Relaxed structures from a DFT study of these cases:
- a 2-atom Mg cluster on Cu(100)
- a single Mg adatom on Cu(100)
- a 3-atom Mg cluster on Cu(100)
- a 4-atom Mg cluster on Cu(100)

They can include metastable forms and reference structures, such as a clean host or a free molecule. Learned potentials proposed many of the starting structures, and made any amorphous part.

A slab (Cu80Mg3), relaxed in r2SCAN+rVV10 with the first 32 atoms held:
83
Lattice="10.0709 0 0 0 10.0709 0 0 0 25.6" pbc="T T F"
Cu 0 0 2
Cu 2.518 0 2
Cu 5.035 0 2
Cu 7.553 0 2
Cu 0 2.518 2
Cu 2.518 2.518 2
Cu 5.035 2.518 2
Cu 7.553 2.518 2
Cu 0 5.035 2
Cu 2.518 5.035 2
Cu 5.035 5.035 2
Cu 7.553 5.035 2
Cu 0 7.553 2
Cu 2.518 7.553 2
Cu 5.035 7.553 2
Cu 7.553 7.553 2
Cu 1.259 1.259 3.78
Cu 3.777 1.259 3.78
Cu 6.294 1.259 3.78
Cu 8.812 1.259 3.78
Cu 1.259 3.777 3.78
Cu 3.777 3.777 3.78
Cu 6.294 3.777 3.78
Cu 8.812 3.777 3.78
Cu 1.259 6.294 3.78
Cu 3.777 6.294 3.78
Cu 6.294 6.294 3.78
Cu 8.812 6.294 3.78
Cu 1.259 8.812 3.78
Cu 3.777 8.812 3.78
Cu 6.294 8.812 3.78
Cu 8.812 8.812 3.78
Cu 2.514 0.001 5.564
Cu 5.033 0.004 5.569
Cu 7.555 0.002 5.558
Cu 0.004 2.517 5.566
Cu 2.521 2.517 5.568
Cu 5.032 2.519 5.57
Cu 7.552 2.525 5.559
Cu 0.006 5.032 5.566
Cu 2.517 5.039 5.572
Cu 5.033 5.034 5.566
Cu 7.552 5.028 5.562
Cu 2.515 7.548 5.562
Cu 0.009 7.557 5.563
Cu 5.032 7.553 5.569
Cu 7.55 7.553 5.552
Cu 0.005 10.069 5.573
Cu 6.303 1.267 7.347
Cu 8.808 1.262 7.344
Cu 6.302 6.291 7.34
Cu 8.809 6.297 7.32
Cu 3.76 8.811 7.349
Cu 6.298 8.813 7.331
Cu 8.807 8.806 7.338
Cu 1.265 1.252 7.363
Cu 3.767 1.25 7.365
Cu 1.264 3.773 7.36
Cu 3.776 3.779 7.369
Cu 6.293 3.781 7.364
Cu 8.813 3.778 7.352
Cu 1.259 6.302 7.366
Cu 3.772 6.301 7.361
Cu 1.272 8.806 7.366
Cu 5.066 0.015 9.065
Cu 10.042 0.014 9.071
Cu 2.517 2.512 9.099
Cu 5.037 2.513 9.087
Cu 7.557 2.524 9.086
Cu 10.07 2.514 9.09
Cu 0.005 5.018 9.095
Cu 2.517 5.036 9.096
Cu 5.043 5.045 9.093
Cu 7.554 5.038 9.106
Cu 5.067 7.542 9.078
Cu 10.04 7.544 9.1
Cu 7.529 7.57 9.108
Cu 7.551 10.067 9.09
Cu 2.509 0.011 9.186
Cu 2.529 7.532 9.168
Mg 8.839 6.32 11.02
Mg 4.011 8.839 11.025
Mg 1.007 8.772 11.064

A slab (Cu80Mg3), relaxed in r2SCAN+rVV10 with the first 32 atoms held:
83
Lattice="10.0709 0 0 0 10.0709 0 0 0 25.6" pbc="T T F"
Cu 0 0 2
Cu 2.518 0 2
Cu 5.035 0 2
Cu 7.553 0 2
Cu 0 2.518 2
Cu 2.518 2.518 2
Cu 5.035 2.518 2
Cu 7.553 2.518 2
Cu 0 5.035 2
Cu 2.518 5.035 2
Cu 5.035 5.035 2
Cu 7.553 5.035 2
Cu 0 7.553 2
Cu 2.518 7.553 2
Cu 5.035 7.553 2
Cu 7.553 7.553 2
Cu 1.259 1.259 3.78
Cu 3.777 1.259 3.78
Cu 6.294 1.259 3.78
Cu 8.812 1.259 3.78
Cu 1.259 3.777 3.78
Cu 3.777 3.777 3.78
Cu 6.294 3.777 3.78
Cu 8.812 3.777 3.78
Cu 1.259 6.294 3.78
Cu 3.777 6.294 3.78
Cu 6.294 6.294 3.78
Cu 8.812 6.294 3.78
Cu 1.259 8.812 3.78
Cu 3.777 8.812 3.78
Cu 6.294 8.812 3.78
Cu 8.812 8.812 3.78
Cu 0.004 0.001 5.557
Cu 2.522 0.001 5.562
Cu 2.515 2.518 5.569
Cu 5.034 2.517 5.558
Cu 7.56 2.525 5.579
Cu 10.067 2.522 5.566
Cu 0 5.035 5.557
Cu 2.514 5.035 5.572
Cu 5.036 5.039 5.558
Cu 7.557 5.031 5.567
Cu 0 7.549 5.572
Cu 2.52 7.555 5.563
Cu 5.035 7.557 5.562
Cu 7.553 7.55 5.569
Cu 5.028 10.063 5.557
Cu 7.552 10.069 5.557
Cu 6.282 1.247 7.328
Cu 3.779 1.258 7.348
Cu 8.823 1.254 7.341
Cu 3.783 3.78 7.339
Cu 6.29 3.787 7.342
Cu 3.786 6.298 7.347
Cu 1.262 8.822 7.346
Cu 6.293 8.815 7.347
Cu 8.815 8.818 7.338
Cu 1.254 1.262 7.353
Cu 1.241 3.775 7.354
Cu 8.826 3.791 7.382
Cu 1.252 6.288 7.352
Cu 6.296 6.289 7.352
Cu 8.811 6.276 7.353
Cu 3.775 8.81 7.366
Cu 7.51 2.473 9.025
Cu 2.515 0.008 9.085
Cu 5.039 0.003 9.079
Cu 7.558 0 9.09
Cu 2.547 2.508 9.079
Cu 5.036 2.523 9.091
Cu 5.031 5.029 9.104
Cu 2.549 5.051 9.074
Cu 0.015 7.584 9.073
Cu 2.514 7.551 9.084
Cu 5.044 7.55 9.085
Cu 7.543 7.582 9.078
Cu 10.065 10.066 9.103
Cu 0.004 2.475 9.157
Cu 7.51 5.04 9.156
Cu 0.017 5.053 9.189
Mg 8.529 3.501 11.049
Mg 1.453 3.79 11.025
Mg 8.824 6.494 11.025

A slab (Cu80Mg3, net moment 0.4 μB), relaxed in r2SCAN+rVV10 with the first 32 atoms held:
83
Lattice="10.0709 0 0 0 10.0709 0 0 0 25.6" pbc="T T F"
Cu 0 0 2
Cu 2.518 0 2
Cu 5.035 0 2
Cu 7.553 0 2
Cu 0 2.518 2
Cu 2.518 2.518 2
Cu 5.035 2.518 2
Cu 7.553 2.518 2
Cu 0 5.035 2
Cu 2.518 5.035 2
Cu 5.035 5.035 2
Cu 7.553 5.035 2
Cu 0 7.553 2
Cu 2.518 7.553 2
Cu 5.035 7.553 2
Cu 7.553 7.553 2
Cu 1.259 1.259 3.78
Cu 3.777 1.259 3.78
Cu 6.294 1.259 3.78
Cu 8.812 1.259 3.78
Cu 1.259 3.777 3.78
Cu 3.777 3.777 3.78
Cu 6.294 3.777 3.78
Cu 8.812 3.777 3.78
Cu 1.259 6.294 3.78
Cu 3.777 6.294 3.78
Cu 6.294 6.294 3.78
Cu 8.812 6.294 3.78
Cu 1.259 8.812 3.78
Cu 3.777 8.812 3.78
Cu 6.294 8.812 3.78
Cu 8.812 8.812 3.78
Cu 0 0.002 5.564
Cu 2.518 0.001 5.568
Cu 5.035 0.001 5.568
Cu 7.553 0.002 5.564
Cu 0.001 2.515 5.564
Cu 2.519 2.517 5.568
Cu 5.035 2.517 5.568
Cu 7.552 2.515 5.564
Cu 0.004 5.031 5.562
Cu 2.52 5.035 5.564
Cu 5.033 5.035 5.564
Cu 7.549 5.031 5.563
Cu 0.004 7.558 5.562
Cu 2.52 7.553 5.564
Cu 5.033 7.553 5.564
Cu 7.549 7.558 5.562
Cu 8.812 3.774 7.344
Cu 1.26 6.294 7.345
Cu 6.293 6.294 7.345
Cu 8.812 6.294 7.319
Cu 8.812 8.812 7.346
Cu 1.255 1.259 7.36
Cu 3.777 1.259 7.357
Cu 6.298 1.259 7.36
Cu 8.812 1.259 7.358
Cu 1.259 3.776 7.352
Cu 3.777 3.78 7.361
Cu 6.294 3.776 7.352
Cu 3.777 6.294 7.359
Cu 1.259 8.812 7.353
Cu 3.776 8.808 7.36
Cu 6.294 8.812 7.353
Cu 2.517 -0.001 9.083
Cu 5.036 -0.001 9.083
Cu 2.517 2.518 9.084
Cu 5.036 2.518 9.084
Cu 7.556 2.522 9.089
Cu 10.069 2.523 9.089
Cu 0.005 5.029 9.088
Cu 2.512 5.037 9.089
Cu 5.041 5.037 9.089
Cu 7.548 5.029 9.088
Cu 0.006 7.557 9.088
Cu 2.513 7.551 9.089
Cu 5.04 7.551 9.089
Cu 7.547 7.557 9.088
Cu 7.555 10.065 9.089
Cu 10.069 10.066 9.088
Mg 8.81 6.283 11.019
Mg 8.96 7.053 13.899
Mg 9.114 7.852 16.999

A slab (Cu80Mg3), relaxed in RPBE with the first 32 atoms held:
83
Lattice="10.3891 0 0 0 10.3891 0 0 0 26.409" pbc="T T F"
Cu 0 0 2.063
Cu 2.598 0 2.063
Cu 5.194 0 2.063
Cu 7.792 0 2.063
Cu 0 2.598 2.063
Cu 2.598 2.598 2.063
Cu 5.194 2.598 2.063
Cu 7.792 2.598 2.063
Cu 0 5.194 2.063
Cu 2.598 5.194 2.063
Cu 5.194 5.194 2.063
Cu 7.792 5.194 2.063
Cu 0 7.792 2.063
Cu 2.598 7.792 2.063
Cu 5.194 7.792 2.063
Cu 7.792 7.792 2.063
Cu 1.299 1.299 3.9
Cu 3.896 1.299 3.9
Cu 6.493 1.299 3.9
Cu 9.091 1.299 3.9
Cu 1.299 3.896 3.9
Cu 3.896 3.896 3.9
Cu 6.493 3.896 3.9
Cu 9.091 3.896 3.9
Cu 1.299 6.493 3.9
Cu 3.896 6.493 3.9
Cu 6.493 6.493 3.9
Cu 9.091 6.493 3.9
Cu 1.299 9.091 3.9
Cu 3.896 9.091 3.9
Cu 6.493 9.091 3.9
Cu 9.091 9.091 3.9
Cu 2.595 0.002 5.739
Cu 5.189 0.006 5.734
Cu 0.002 2.599 5.746
Cu 2.592 2.603 5.738
Cu 5.193 2.6 5.739
Cu 7.79 2.602 5.735
Cu 0.006 5.189 5.738
Cu 2.596 5.193 5.746
Cu 5.197 5.19 5.735
Cu 7.794 5.192 5.739
Cu 0.003 7.79 5.739
Cu 2.593 7.794 5.735
Cu 5.198 7.796 5.728
Cu 7.798 7.786 5.734
Cu 0.004 10.387 5.735
Cu 7.788 10.386 5.728
Cu 1.288 1.303 7.591
Cu 3.887 1.308 7.576
Cu 6.492 1.297 7.574
Cu 9.08 1.288 7.559
Cu 1.299 3.896 7.61
Cu 3.892 3.906 7.591
Cu 6.493 3.896 7.58
Cu 9.095 3.885 7.591
Cu 1.309 6.489 7.591
Cu 3.906 6.504 7.56
Cu 6.495 6.495 7.574
Cu 9.1 6.484 7.576
Cu 1.299 9.091 7.58
Cu 3.898 9.092 7.574
Cu 6.493 9.091 7.552
Cu 9.089 9.089 7.573
Cu 2.589 0.006 9.359
Cu 5.17 0.024 9.366
Cu 2.588 2.607 9.37
Cu 5.189 2.606 9.359
Cu 7.774 2.599 9.38
Cu 10.372 2.58 9.421
Cu 0.009 5.185 9.37
Cu 2.614 5.212 9.422
Cu 5.213 5.193 9.38
Cu 7.798 5.186 9.359
Cu 0.008 7.787 9.359
Cu 2.595 7.811 9.38
Cu 5.221 7.819 9.385
Cu 7.816 7.768 9.366
Cu 0.002 10.371 9.38
Cu 7.766 10.363 9.385
Mg 8.964 1.172 11.346
Mg 4.023 6.62 11.346
Mg 6.493 9.091 11.354

A slab (Cu80Mg3), relaxed in PBEsol with the first 32 atoms held:
83
Lattice="10.08 0 0 0 10.08 0 0 0 25.623" pbc="T T F"
Cu 0 0 2.002
Cu 2.52 0 2.002
Cu 5.04 0 2.002
Cu 7.56 0 2.002
Cu 0 2.52 2.002
Cu 2.52 2.52 2.002
Cu 5.04 2.52 2.002
Cu 7.56 2.52 2.002
Cu 0 5.04 2.002
Cu 2.52 5.04 2.002
Cu 5.04 5.04 2.002
Cu 7.56 5.04 2.002
Cu 0 7.56 2.002
Cu 2.52 7.56 2.002
Cu 5.04 7.56 2.002
Cu 7.56 7.56 2.002
Cu 1.26 1.26 3.783
Cu 3.78 1.26 3.783
Cu 6.3 1.26 3.783
Cu 8.82 1.26 3.783
Cu 1.26 3.78 3.783
Cu 3.78 3.78 3.783
Cu 6.3 3.78 3.783
Cu 8.82 3.78 3.783
Cu 1.26 6.3 3.783
Cu 3.78 6.3 3.783
Cu 6.3 6.3 3.783
Cu 8.82 6.3 3.783
Cu 1.26 8.82 3.783
Cu 3.78 8.82 3.783
Cu 6.3 8.82 3.783
Cu 8.82 8.82 3.783
Cu 0.004 -0.001 5.566
Cu 2.519 0.001 5.57
Cu 5.036 0.004 5.567
Cu 0.001 2.522 5.576
Cu 2.516 2.525 5.568
Cu 5.039 2.521 5.57
Cu 7.559 2.524 5.566
Cu 0.005 5.036 5.568
Cu 2.519 5.039 5.576
Cu 5.041 5.036 5.567
Cu 7.561 5.039 5.57
Cu 0.001 7.559 5.57
Cu 2.516 7.561 5.567
Cu 5.044 7.564 5.561
Cu 7.564 7.556 5.567
Cu 7.556 10.077 5.561
Cu 8.811 1.251 7.339
Cu 3.789 6.309 7.339
Cu 6.3 8.82 7.339
Cu 1.255 1.263 7.367
Cu 3.772 1.268 7.357
Cu 6.3 1.258 7.355
Cu 1.26 3.78 7.378
Cu 3.777 3.786 7.367
Cu 6.3 3.78 7.356
Cu 8.823 3.775 7.367
Cu 1.266 6.298 7.367
Cu 6.3 6.302 7.355
Cu 8.828 6.293 7.357
Cu 1.26 8.82 7.356
Cu 3.782 8.82 7.355
Cu 8.818 8.82 7.354
Cu 2.514 0.003 9.093
Cu 5.019 0.021 9.091
Cu 2.512 2.528 9.101
Cu 5.037 2.526 9.093
Cu 7.545 2.525 9.102
Cu 10.07 2.51 9.128
Cu 0.008 5.033 9.101
Cu 5.055 5.035 9.102
Cu 7.563 5.034 9.093
Cu 2.53 5.051 9.128
Cu 7.581 7.539 9.091
Cu 0.006 7.557 9.093
Cu 2.515 7.576 9.102
Cu 5.058 7.578 9.126
Cu 0.005 10.065 9.102
Cu 7.542 10.062 9.126
Mg 8.735 1.175 11.029
Mg 3.865 6.385 11.029
Mg 6.3 8.82 11.044

A slab (Cu80Mg3), relaxed in RPBE with the first 32 atoms held:
83
Lattice="10.3891 0 0 0 10.3891 0 0 0 26.409" pbc="T T F"
Cu 0 0 2.063
Cu 2.598 0 2.063
Cu 5.194 0 2.063
Cu 7.792 0 2.063
Cu 0 2.598 2.063
Cu 2.598 2.598 2.063
Cu 5.194 2.598 2.063
Cu 7.792 2.598 2.063
Cu 0 5.194 2.063
Cu 2.598 5.194 2.063
Cu 5.194 5.194 2.063
Cu 7.792 5.194 2.063
Cu 0 7.792 2.063
Cu 2.598 7.792 2.063
Cu 5.194 7.792 2.063
Cu 7.792 7.792 2.063
Cu 1.299 1.299 3.9
Cu 3.896 1.299 3.9
Cu 6.493 1.299 3.9
Cu 9.091 1.299 3.9
Cu 1.299 3.896 3.9
Cu 3.896 3.896 3.9
Cu 6.493 3.896 3.9
Cu 9.091 3.896 3.9
Cu 1.299 6.493 3.9
Cu 3.896 6.493 3.9
Cu 6.493 6.493 3.9
Cu 9.091 6.493 3.9
Cu 1.299 9.091 3.9
Cu 3.896 9.091 3.9
Cu 6.493 9.091 3.9
Cu 9.091 9.091 3.9
Cu 0 0.002 5.738
Cu 2.598 0.001 5.741
Cu 5.194 0.001 5.741
Cu 7.792 0.002 5.738
Cu 0.001 2.594 5.737
Cu 2.598 2.597 5.741
Cu 5.194 2.597 5.741
Cu 7.791 2.594 5.737
Cu 0.004 5.19 5.736
Cu 2.6 5.194 5.737
Cu 5.192 5.194 5.737
Cu 7.787 5.19 5.736
Cu 0.005 7.796 5.735
Cu 2.6 7.792 5.737
Cu 5.192 7.792 5.737
Cu 7.787 7.796 5.735
Cu 9.091 6.493 7.546
Cu 1.295 1.299 7.588
Cu 3.896 1.299 7.585
Cu 6.497 1.299 7.589
Cu 9.091 1.298 7.587
Cu 1.299 3.895 7.581
Cu 3.896 3.9 7.589
Cu 6.493 3.895 7.581
Cu 9.091 3.893 7.572
Cu 1.3 6.493 7.574
Cu 3.896 6.493 7.587
Cu 6.492 6.493 7.573
Cu 1.299 9.091 7.581
Cu 3.896 9.087 7.588
Cu 6.493 9.091 7.581
Cu 9.09 9.091 7.574
Cu 2.597 -0.001 9.359
Cu 5.195 -0.001 9.359
Cu 2.597 2.598 9.359
Cu 5.196 2.598 9.359
Cu 7.794 2.602 9.365
Cu 10.387 2.602 9.365
Cu 0.005 5.188 9.363
Cu 2.592 5.196 9.364
Cu 5.2 5.197 9.365
Cu 7.787 5.188 9.364
Cu 0.006 7.796 9.364
Cu 2.592 7.79 9.364
Cu 5.2 7.79 9.364
Cu 7.786 7.796 9.364
Cu 7.794 10.383 9.364
Cu 10.387 10.384 9.364
Mg 9.088 6.481 11.355
Mg 9.243 7.276 14.326
Mg 9.402 8.101 17.524

A slab (Cu80Mg3), relaxed in PBEsol with the first 32 atoms held:
83
Lattice="10.08 0 0 0 10.08 0 0 0 25.623" pbc="T T F"
Cu 0 0 2.002
Cu 2.52 0 2.002
Cu 5.04 0 2.002
Cu 7.56 0 2.002
Cu 0 2.52 2.002
Cu 2.52 2.52 2.002
Cu 5.04 2.52 2.002
Cu 7.56 2.52 2.002
Cu 0 5.04 2.002
Cu 2.52 5.04 2.002
Cu 5.04 5.04 2.002
Cu 7.56 5.04 2.002
Cu 0 7.56 2.002
Cu 2.52 7.56 2.002
Cu 5.04 7.56 2.002
Cu 7.56 7.56 2.002
Cu 1.26 1.26 3.783
Cu 3.78 1.26 3.783
Cu 6.3 1.26 3.783
Cu 8.82 1.26 3.783
Cu 1.26 3.78 3.783
Cu 3.78 3.78 3.783
Cu 6.3 3.78 3.783
Cu 8.82 3.78 3.783
Cu 1.26 6.3 3.783
Cu 3.78 6.3 3.783
Cu 6.3 6.3 3.783
Cu 8.82 6.3 3.783
Cu 1.26 8.82 3.783
Cu 3.78 8.82 3.783
Cu 6.3 8.82 3.783
Cu 8.82 8.82 3.783
Cu 0 0.002 5.568
Cu 2.521 0.001 5.571
Cu 5.04 0.001 5.571
Cu 7.56 0.002 5.568
Cu 0.001 2.517 5.567
Cu 2.521 2.519 5.571
Cu 5.039 2.519 5.571
Cu 7.559 2.517 5.566
Cu 0.004 5.036 5.566
Cu 2.523 5.04 5.567
Cu 5.037 5.039 5.567
Cu 7.556 5.036 5.566
Cu 0.004 7.564 5.565
Cu 2.522 7.56 5.567
Cu 5.038 7.56 5.567
Cu 7.556 7.564 5.565
Cu 8.82 3.778 7.347
Cu 1.261 6.299 7.349
Cu 6.298 6.299 7.348
Cu 8.82 6.3 7.322
Cu 8.82 8.82 7.35
Cu 1.256 1.26 7.363
Cu 3.78 1.26 7.361
Cu 6.304 1.26 7.364
Cu 8.82 1.26 7.362
Cu 1.261 3.779 7.356
Cu 3.78 3.784 7.364
Cu 6.3 3.779 7.356
Cu 3.78 6.3 7.362
Cu 1.26 8.82 7.356
Cu 3.78 8.816 7.363
Cu 6.299 8.82 7.356
Cu 2.519 -0.001 9.084
Cu 5.041 -0.001 9.084
Cu 2.519 2.52 9.084
Cu 5.041 2.52 9.084
Cu 7.562 2.525 9.09
Cu 10.078 2.525 9.089
Cu 0.005 5.033 9.088
Cu 2.514 5.042 9.089
Cu 5.045 5.042 9.09
Cu 7.555 5.033 9.088
Cu 0.005 7.564 9.089
Cu 2.515 7.558 9.089
Cu 5.045 7.558 9.089
Cu 7.554 7.564 9.089
Cu 7.562 10.074 9.089
Cu 10.078 10.075 9.089
Mg 8.818 6.288 11.021
Mg 8.968 7.06 13.904
Mg 9.122 7.859 17.006

A slab (Cu80Mg4), relaxed in r2SCAN+rVV10 with the first 32 atoms held:
84
Lattice="10.0709 0 0 0 10.0709 0 0 0 25.6" pbc="T T F"
Cu 0 0 2
Cu 2.518 0 2
Cu 5.035 0 2
Cu 7.553 0 2
Cu 0 2.518 2
Cu 2.518 2.518 2
Cu 5.035 2.518 2
Cu 7.553 2.518 2
Cu 0 5.035 2
Cu 2.518 5.035 2
Cu 5.035 5.035 2
Cu 7.553 5.035 2
Cu 0 7.553 2
Cu 2.518 7.553 2
Cu 5.035 7.553 2
Cu 7.553 7.553 2
Cu 1.259 1.259 3.78
Cu 3.777 1.259 3.78
Cu 6.294 1.259 3.78
Cu 8.812 1.259 3.78
Cu 1.259 3.777 3.78
Cu 3.777 3.777 3.78
Cu 6.294 3.777 3.78
Cu 8.812 3.777 3.78
Cu 1.259 6.294 3.78
Cu 3.777 6.294 3.78
Cu 6.294 6.294 3.78
Cu 8.812 6.294 3.78
Cu 1.259 8.812 3.78
Cu 3.777 8.812 3.78
Cu 6.294 8.812 3.78
Cu 8.812 8.812 3.78
Cu 0.005 0.003 5.564
Cu 2.513 0.003 5.564
Cu 0.004 2.522 5.567
Cu 2.513 2.522 5.567
Cu 5.032 2.523 5.564
Cu 7.557 2.523 5.564
Cu 0.005 5.031 5.567
Cu 2.513 5.031 5.567
Cu 5.032 5.03 5.565
Cu 7.557 5.03 5.564
Cu 0.005 7.55 5.564
Cu 2.513 7.55 5.564
Cu 5.038 7.556 5.564
Cu 7.551 7.556 5.564
Cu 5.038 10.068 5.564
Cu 7.551 10.068 5.564
Cu 3.774 1.262 7.345
Cu 6.294 1.264 7.33
Cu 8.815 1.262 7.345
Cu 3.774 6.292 7.345
Cu 6.294 6.289 7.33
Cu 8.815 6.292 7.345
Cu 3.772 8.812 7.33
Cu 8.817 8.812 7.33
Cu 1.259 1.254 7.365
Cu 1.259 3.777 7.379
Cu 3.781 3.777 7.365
Cu 6.294 3.777 7.358
Cu 8.807 3.777 7.365
Cu 1.259 6.299 7.365
Cu 1.259 8.812 7.357
Cu 6.295 8.812 7.373
Cu 5.015 0.02 9.092
Cu 7.573 0.02 9.092
Cu 2.525 2.511 9.095
Cu 5.037 2.529 9.121
Cu 7.551 2.529 9.122
Cu 10.064 2.511 9.094
Cu 2.525 5.043 9.095
Cu 5.037 5.025 9.121
Cu 7.551 5.024 9.122
Cu 10.065 5.042 9.095
Cu 5.016 7.534 9.092
Cu 7.573 7.533 9.092
Cu 0.012 7.555 9.121
Cu 2.507 7.555 9.121
Cu 0.011 10.069 9.122
Cu 2.506 10.069 9.121
Mg 6.293 1.127 11.044
Mg 6.293 6.426 11.044
Mg 3.908 8.812 11.044
Mg 8.68 8.811 11.044

A slab (Cu80Mg4), relaxed in r2SCAN+rVV10 with the first 32 atoms held:
84
Lattice="10.0709 0 0 0 10.0709 0 0 0 25.6" pbc="T T F"
Cu 0 0 2
Cu 2.518 0 2
Cu 5.035 0 2
Cu 7.553 0 2
Cu 0 2.518 2
Cu 2.518 2.518 2
Cu 5.035 2.518 2
Cu 7.553 2.518 2
Cu 0 5.035 2
Cu 2.518 5.035 2
Cu 5.035 5.035 2
Cu 7.553 5.035 2
Cu 0 7.553 2
Cu 2.518 7.553 2
Cu 5.035 7.553 2
Cu 7.553 7.553 2
Cu 1.259 1.259 3.78
Cu 3.777 1.259 3.78
Cu 6.294 1.259 3.78
Cu 8.812 1.259 3.78
Cu 1.259 3.777 3.78
Cu 3.777 3.777 3.78
Cu 6.294 3.777 3.78
Cu 8.812 3.777 3.78
Cu 1.259 6.294 3.78
Cu 3.777 6.294 3.78
Cu 6.294 6.294 3.78
Cu 8.812 6.294 3.78
Cu 1.259 8.812 3.78
Cu 3.777 8.812 3.78
Cu 6.294 8.812 3.78
Cu 8.812 8.812 3.78
Cu 0.008 -0.001 5.572
Cu 2.514 0.002 5.57
Cu 5.029 0.005 5.568
Cu 7.554 0.003 5.559
Cu 0.004 2.516 5.569
Cu 2.521 2.513 5.567
Cu 5.031 2.518 5.571
Cu 7.556 2.521 5.558
Cu 0.006 5.032 5.567
Cu 2.517 5.038 5.572
Cu 5.029 5.037 5.564
Cu 7.556 5.032 5.555
Cu 0.006 7.552 5.569
Cu 2.516 7.551 5.563
Cu 5.031 7.553 5.572
Cu 7.549 7.553 5.555
Cu 6.299 1.272 7.345
Cu 8.809 1.259 7.346
Cu 6.296 3.783 7.34
Cu 6.299 6.288 7.341
Cu 8.805 6.292 7.33
Cu 6.293 8.82 7.331
Cu 8.807 8.807 7.338
Cu 1.27 1.251 7.375
Cu 3.774 1.256 7.375
Cu 1.269 3.769 7.36
Cu 3.781 3.774 7.366
Cu 8.811 3.777 7.353
Cu 1.26 6.299 7.369
Cu 3.77 6.301 7.359
Cu 1.268 8.802 7.371
Cu 3.76 8.816 7.36
Cu 5.072 0.027 9.082
Cu 7.55 0 9.099
Cu 10.041 0.006 9.08
Cu 0.002 2.509 9.09
Cu 2.528 2.514 9.111
Cu 5.042 2.52 9.135
Cu 7.565 2.507 9.101
Cu 0.013 5.015 9.093
Cu 2.521 5.033 9.103
Cu 7.565 5.048 9.119
Cu 5.022 5.054 9.107
Cu 5.063 7.546 9.079
Cu 10.027 7.53 9.114
Cu 7.524 7.581 9.099
Cu 2.505 0.007 9.191
Cu 2.524 7.528 9.172
Mg 6.365 3.86 11.026
Mg 8.779 6.284 11.046
Mg 4.006 8.845 11.031
Mg 0.996 8.734 11.075

A slab (Cu80Mg4), relaxed in RPBE with the first 32 atoms held:
84
Lattice="10.3891 0 0 0 10.3891 0 0 0 26.409" pbc="T T F"
Cu 0 0 2.063
Cu 2.598 0 2.063
Cu 5.194 0 2.063
Cu 7.792 0 2.063
Cu 0 2.598 2.063
Cu 2.598 2.598 2.063
Cu 5.194 2.598 2.063
Cu 7.792 2.598 2.063
Cu 0 5.194 2.063
Cu 2.598 5.194 2.063
Cu 5.194 5.194 2.063
Cu 7.792 5.194 2.063
Cu 0 7.792 2.063
Cu 2.598 7.792 2.063
Cu 5.194 7.792 2.063
Cu 7.792 7.792 2.063
Cu 1.299 1.299 3.9
Cu 3.896 1.299 3.9
Cu 6.493 1.299 3.9
Cu 9.091 1.299 3.9
Cu 1.299 3.896 3.9
Cu 3.896 3.896 3.9
Cu 6.493 3.896 3.9
Cu 9.091 3.896 3.9
Cu 1.299 6.493 3.9
Cu 3.896 6.493 3.9
Cu 6.493 6.493 3.9
Cu 9.091 6.493 3.9
Cu 1.299 9.091 3.9
Cu 3.896 9.091 3.9
Cu 6.493 9.091 3.9
Cu 9.091 9.091 3.9
Cu 0.008 0.005 5.736
Cu 2.589 0.005 5.736
Cu 5.196 -0.001 5.735
Cu 7.791 -0.001 5.734
Cu 0.005 2.603 5.743
Cu 2.592 2.603 5.743
Cu 5.19 2.606 5.737
Cu 7.796 2.606 5.736
Cu 0.005 5.189 5.743
Cu 2.592 5.189 5.743
Cu 5.19 5.186 5.737
Cu 7.796 5.186 5.737
Cu 0.008 7.788 5.736
Cu 2.589 7.787 5.736
Cu 5.196 7.793 5.734
Cu 7.791 7.793 5.734
Cu 6.494 1.307 7.547
Cu 6.493 6.484 7.546
Cu 3.887 9.09 7.546
Cu 9.099 9.091 7.546
Cu 1.299 1.289 7.602
Cu 3.891 1.304 7.569
Cu 9.096 1.304 7.57
Cu 1.299 3.897 7.611
Cu 3.906 3.896 7.603
Cu 6.494 3.896 7.593
Cu 9.081 3.896 7.602
Cu 1.299 6.504 7.602
Cu 3.891 6.488 7.57
Cu 9.096 6.488 7.569
Cu 1.298 9.091 7.592
Cu 6.493 9.09 7.587
Cu 5.173 0.021 9.344
Cu 7.813 0.021 9.345
Cu 5.173 7.77 9.345
Cu 7.813 7.77 9.344
Cu 2.609 2.587 9.37
Cu 5.203 2.602 9.41
Cu 7.785 2.602 9.411
Cu 10.38 2.588 9.369
Cu 2.608 5.205 9.37
Cu 5.202 5.189 9.41
Cu 7.785 5.189 9.41
Cu 10.379 5.206 9.37
Cu 0.005 7.8 9.41
Cu 2.592 7.8 9.41
Cu 0.005 10.382 9.41
Cu 2.592 10.382 9.409
Mg 6.492 1.071 11.368
Mg 6.494 6.717 11.367
Mg 4.118 9.091 11.366
Mg 8.866 9.087 11.367
